Simulation summary

| Compound | Space group | System | Functional | WF [eV] |
|---|---|---|---|---|
| Hf₂MoRu | P4/mmm, no. 123 | (110) face, 9.1 Å thick | HSEsol | 4.4 |
| Zr6MoAg | C2/m | (100) surface, 7.0 Å film | DFT-PBEsol | 3.9 |